Computed values

1. Mg$_{2}$Ni$_{3}$Ga (No. 166), (11$\bar{2}$3)-oriented surface, no spin: r2SCAN specific surface energy 1.69 J/m2